DFT results

At the GLLB-SC level, Ga7BP8 [Pm] shows a computed VBM–CBM gap of 1.75 eV.
According to HSE06@PBE, ordered W0.5Mo0.5O3 [#35] (under uniaxial strain of +1.5% in the [001] direction) has a computed VBM–CBM gap of 2.60 eV.
At the GW (G0W0@PBEsol) level, ScBiAl2O6 [R3] (remark: doubtful: the step to a band edge, which was taken from another method's bands, may not hold here) shows a computed VBM–CBM gap of 4.39 eV.
According to mBJ, AlBN2 [#6] (+2.4% biaxial strain in (001), no Poisson relaxation) has a computed VBM–CBM gap of 2.77 eV.
At the r2SCAN meta-GGA level, HfSn3S2Se6 [#156] shows a computed VBM–CBM gap of 0.86 eV.
At the rev-vdW-DF2 level, ordered W0.25Mo0.75S2 [#25] (at the lattice parameters of WMo3Se8) shows a computed VBM–CBM gap of 0.46 eV.
At the DFT (PBEsol) level, LaTiCoAu [#38] shows a computed VBM–CBM gap of 0.00 eV.
According to LDA (VWN)+SOC, a free-standing 2D crystal of In2Te2S has a computed VBM–CBM gap of 0.00 eV.